Simulation summary

With r²SCAN on HSE06 geometries, we obtain for N on O's site next to Sc on Hf's site in HfZrO4 [Pc] (polar orthorhombic phase, Hf and Zr in alternate (001) planes, charge +1, spin 1/2, on the O site with 2 Hf and 1 Zr at a mean 2.11 Å, about C1 symmetry, nucleus: Zr with 6 O at 2.04 to 2.24 Å and 1 N at 2.21 Å, 2.21 Å from the atom with the most spin) (remark: the isotropic part lacks core polarization; in a test radical the isotropic part was over 25% off the all-electron value) a b(⁹¹Zr) (axial hf coupling, A∥ = a + 2b) of 0.19 MHz.

Calculations on the Ta-In pair (Ta_Hf–In_Hf) in monoclinic HfO₂ (q = -1, S = 1/2, approximately C1 symmetry) with DD-PBE0 on HSE06 geometries yield a total spin-up minus spin-down population of the Hf atoms of 0.07 electrons, a total spin-up minus spin-down population of the In atoms of 0.01 electrons, a total spin-up minus spin-down population of the O atoms of 0.25 electrons and a total spin-up minus spin-down population of the Ta atoms of 0.68 electrons.

With r²SCAN+rVV10, we obtain for a surface N atom (bonded to 3 Ga, and to W of the adsorbate; 0.2 Å above the adsorbate-free surface's top heavy atom) beside the adsorbed product of the step WF6 → WF5* + F* on bare GaN(10-10) (coverage 1.01 per nm²) (remark: the product may have lower forms) a minimum bond distance r_min(N–Ga) of 2.05 angstrom, a longest N–Ga bond length of 2.11 angstrom and a bond length between surface N and adsorbate W of 1.91 angstrom.

With ωB97X-D3(BJ), we obtain for the product complex of the gas-phase ligand exchange Rh(acac)(cod) + Al(CH3)2Cl → Rh(cod)Cl + Al(acac)(CH3)2 (singlet; acac: acetylacetonate, cod: 1,5-cyclooctadiene) a distance between the Al and O atoms that become bonded in the reaction of 1.87 angstrom and a Mayer bond order (MBO) of the Al–O bond created during the reaction of 1.33.

Calculations on reacted acetylacetone (enol) (split into C5H7O2 (with no bond to the surface) and H (on N)) on NH₂/H-terminated AlN(10-10) (one NH₂ on each top-layer Al, one H on each top-layer N) (θ = 1.08 nm⁻²) with r²SCAN on r²SCAN+rVV10 geometries (remark: other products may be lower) yield a change in the vacuum energy level from the adsorbate-free to the adsorbate-covered surface of 0.01 eV.

Calculations on F on O's site next to a vacancy of O in HfSiO4 [I41/amd] (charge -2, spin 1/2, about Cs symmetry, nucleus: Si with 4 O at 1.64 to 1.70 Å, 2.74 Å from the atom with the most spin) with r²SCAN on HSE06 geometries yield a spin density integrated over the atom's Voronoi cell of -0.009 electrons.

Calculations on an extra Au atom in amorphous Al2O3 (Fermi level at mid-gap) with DD-PBE0 on r²SCAN geometries (remark: not checked against measurements; a learned potential made the glass) yield a preferred charge state of 1 e.

With HSE06 ΔSCF on r²SCAN+rVV10 geometries, we obtain for a C atom (bonded to H and 2 C) of intact adsorbed hexafluoroacetylacetone (enol) on clean InP(110) slab (θ = 0.68 nm⁻²) (remark: its lab check passed, but had no case like this) an EB(C 1s) (adsorbate-free surface E_vac = 0, calibrated to one experimental line) of 289.07 eV.

With hybrid DFT (HSE06), we obtain for Si on Hf's site near the interface of amorphous HfO2 on amorphous InGaZn4O7 (2.5 Å into the amorphous HfO2 from interface 1, at a site bonded to 7 O, Fermi level at the VBM of amorphous InGaZn4O7, against Si and hcp Hf) (remark: one site in one model; includes a wider rearrangement of the stack; not converged with the cell's size; a hybrid's energy for a metal is a doubtful reference; not checked against measurements) a formation energy of the defect with charge q = +2 of -0.43 eV, a formation energy of the defect with charge q = +1 of 1.46 eV and a formation energy of the defect with charge q = 0 of 2.82 eV.

With r²SCAN+rVV10, we obtain for a gain peak (mostly the umbrella of CH3 bonded to Ga) in the infrared difference spectrum (after less before, reacting groups only, field normal to the surface, 20 cm-1 line width) of the step AlMe2* → AlMe* + Me* (earlier: AlMe3 monomer dissociates at its bond to Me) on bare a-InGaZnO₄ (amorphous InGaZnO₄) surface (slab model with a cell area of 1.2 nm²) (remark: not checked against measurements; one small patch, and a learned potential made the glass; the product may have lower forms) an increase in infrared intensity per cell (equivalent single line of the same height) of 5.0 km/mol.

With hybrid DFT (HSE06), we obtain for the N-C pair (N_Ge–C_Ge) in Ge (at the measured lattice, charge -3, C1 symmetry, local vibrational mode: the 2nd highest of 5, an asymmetric Ge-C-Ge stretch) a harmonic vibrational frequency (64-site supercell, single k-point) of 612 1/cm.

Calculations on 2H-MoSe2 (P63/mmc) with Cl on 1.56% of the Se sites (5.0×10²⁰ cm⁻³) (bulk layered crystal, periodic array of neutral dopants, at the undoped r2SCAN+rVV10 lattice, site symmetry 3m, no spin-orbit coupling) with TASK on r²SCAN+rVV10 geometries (remark: not checked against measurements; another form is close in energy, and other methods may prefer it; its carriers are neither clearly free nor bound) yield a total magnetization per dopant atom of 0.97 Bohr magnetons, a magnetic moment of the chlorine atom of 0.03 Bohr magnetons and a magnetic moment on the atoms neighboring Cl of 0.96 Bohr magnetons.